First-principles data

When tantalum monoboride (TaB) (Cmcm, no. 63) is calculated with DFT-r2SCAN, the excess of the states just below the Fermi level over those just above is -20 % and the density of states on the side that has fewer is 0.16 per eV per atom.

When the Rb-Hg-Bi compound Rb$_3$Hg$_4$Bi$_2$ (C2/m, no. 12) is calculated with r2SCAN+rVV10, the excess of the states just below the Fermi level over those just above is -10.4 % and the density of states on the side that has fewer is 0.10 per eV per atom.